crystal & symmetry & system & theory & remark & result \\
\hline
CaSnSiO5 & C2/c & - & r2SCAN & - & frequency-pressure slope of the highest phonon mode 5.8 cm-1/GPa; γ$_i$ of the highest-frequency mode 0.72; lowest mode gamma of vibrations at 50 cm-1 or higher -0.7; elastic bulk modulus 120 GPa \\
Ba5Ir2O9 & P321 & at 600 K & r2SCAN & - & phononic part of the thermal conductivity for heat flow along the crystallographic a axis 0.96 W m⁻¹ K⁻¹; lattice thermal conductivity along the b axis 0.96 W m⁻¹ K⁻¹; lattice thermal conductivity along [001] 1.4 W m⁻¹ K⁻¹ \\
YSn$_2$ & Cmcm & - & r2SCAN & - & superconducting transition temperature for μ* = 0.10 0.72 K; superconducting transition temperature for μ* = 0.16 0.13 K \\
Ni2ZrSnO6 & R3 & at 600 K & r2SCAN+U & - & cubic force at classical thermal amplitudes (% of harmonic) 21; percentage share of four-phonon interactions in the scattering of heat-conducting phonons 7; tunnelling contribution as a percentage of thermal conductivity 9 \\
BaGa$_2$SiS$_6$ & P1 & - & r2SCAN & - & total (electronic + ionic) dielectric constant 12.2 \\
SrAg$_2$Si$_2$ & I4/mmm & conduction-band electrons & r2SCAN + SOC & The undoped crystal's own electrons and holes change the coefficient by 10 μV/K or more up to 10²¹ per cm³ at 300 K, up to 10²¹ at 600 K and up to 10²¹ at 900 K, and the second set's often at heavier doping and lower temperature too. Those values, of which some even have their sign reversed, hang on the overlap, and on giving electrons and holes the same relaxation time. r2SCAN can close a real gap & Seebeck coefficient (1e+18 cm⁻³ doping, 300 K) 0 μV/K; Seebeck coefficient (1e+19 cm⁻³ doping, 300 K) 0 μV/K; Seebeck coefficient (1e+20 cm⁻³ doping, 300 K) 0 μV/K; Seebeck coefficient (1e+21 cm⁻³ doping, 300 K) 0 μV/K \\
Sr$_2$Ca$_3$Sb$_4$ & P2$_1$/c & at a temperature of 300 K & r2SCAN+rVV10 & - & ω at 50% κ$_{ph}$ accumulation 32 cm⁻¹; ω at 90% κ$_{ph}$ accumulation 91 cm⁻¹ \\
Ca$_6$ZrO$_8$ & Fm$\bar{3}$m & - & HSE06 & - & high-frequency dielectric constant ε$_∞$ 3.23; optical refractive index 1.80; optical birefringence 0.000; reflectance in the transparent region below the gap 0.081; high-frequency polarizability α$_∞$ 22.1 Å³ per formula unit \\
Ag2MgGeS4 & I-4 & - & r2SCAN & - & powder SHG coefficient 9.19 pm/V; maximum SHG coefficient d for parallel pump and harmonic polarizations 12.6 pm/V; Miller's rule coefficient Δ 0.087 pm/V \\
InSb$_3$S$_6$ & P2$_1$/m & conduction-band electrons & r2SCAN + SOC & - & Seebeck coefficient (1e+18 cm⁻³ doping, 300 K) -543 μV/K; Seebeck coefficient (1e+19 cm⁻³ doping, 300 K) -345 μV/K; Seebeck coefficient (1e+20 cm⁻³ doping, 300 K) -146 μV/K; Seebeck coefficient (1e+21 cm⁻³ doping, 300 K) -40 μV/K \\
MgMnTeO$_6$ & P312 & at a temperature of 300 K & r2SCAN+U & - & ω at 50% κ$_{ph}$ accumulation 99 cm⁻¹; ω at 90% κ$_{ph}$ accumulation 190 cm⁻¹ \\
Ba$_4$In$_6$O$_{13}$ & Iba2 & - & r2SCAN & - & powder SHG coefficient 2.11 pm/V; maximum SHG coefficient d for parallel pump and harmonic polarizations 3.35 pm/V; Miller's rule coefficient Δ 0.057 pm/V \\
Li3GaSiO5 & Pna21 & at 300 K & r2SCAN & - & phononic part of the thermal conductivity for heat flow along the crystallographic a axis 11 W m⁻¹ K⁻¹; lattice thermal conductivity along the b axis 8.3 W m⁻¹ K⁻¹; lattice thermal conductivity along [001] 15 W m⁻¹ K⁻¹ \\
YNiGa & Pnma & - & r2SCAN & - & resistivity at room temperature with current parallel to a 45 μΩ·cm; electrical resistivity along the b axis at room temperature 39 μΩ·cm; resistivity ρ$_c$ at room temperature 73 μΩ·cm \\
CaY$_2$O$_4$ & Cmcm & at a temperature of 600 K & r2SCAN & - & frequency ω at which the normalized cumulative κ$_L$ of 100 nm grains reaches 50% 120 cm⁻¹; frequency ω at which the normalized cumulative κ$_L$ of 100 nm grains reaches 90% 312 cm⁻¹ \\
Sr2ZnAsN & P21/m & at 300 K & r2SCAN & - & ω at 50% κ$_{ph}$ accumulation 56 cm⁻¹; ω at 90% κ$_{ph}$ accumulation 122 cm⁻¹ \\
YPt$_5$Al$_2$ & I4/mmm & - & PBEsol + SOC & - & a-axis plasma energy 3.6 eV; plasma energy along the c axis 4.1 eV \\
VWSe$_2$S$_2$ & P$\bar{6}$m2 & - & r2SCAN+U+rVV10 and HSE06 & signs depend on the cell's orientation & piezo constant e22 -0.16 C m⁻² \\
ScSe$_2$ & C2/m & conduction-band electrons & r2SCAN + SOC & The undoped crystal's own electrons and holes change the coefficient by 10 μV/K or more up to 10¹⁹ per cm³ at 600 K and up to 10¹⁹ at 900 K, and the second set's often at heavier doping and lower temperature too. Those values hang on the gap, and on giving electrons and holes the same relaxation time. r2SCAN usually makes a gap too narrow. HSE06 gives these bands a gap of 0.87 eV & Seebeck coefficient (1e+18 cm⁻³ doping, 300 K) -480 μV/K; Seebeck coefficient (1e+19 cm⁻³ doping, 300 K) -285 μV/K; Seebeck coefficient (1e+20 cm⁻³ doping, 300 K) -116 μV/K; Seebeck coefficient (1e+21 cm⁻³ doping, 300 K) -33 μV/K \\
KAg2TaSe4 & Ama2 & - & r2SCAN+rVV10 & without LO-TO splitting & ω$_{max}$(Γ) 279 cm⁻¹ \\
MnScInF$_6$ & P312 & - & r2SCAN+U & - & ΔH$_f$ -3.23 eV atom⁻¹ \\
HoP$_5$ (holmium pentaphosphide) & P2$_1$/m & - & HSE06 & - & intrinsic carrier conc. (T = 300 K) 3.4e+13 per cm³; intrinsic carrier conc. (T = 600 K) 6.5e+16 per cm³; intrinsic carrier conc. (T = 900 K) 1.2e+18 per cm³ \\
BaSn2O3 & C2/m & - & r2SCAN+rVV10 & - & spontaneous electric polarisation (P$_s$) 0.0 μC/cm2 \\
Ca2Ni12P7 & P-6 & - & r2SCAN & - & intrinsic resistivity at 300 K 95.0 μΩ·cm \\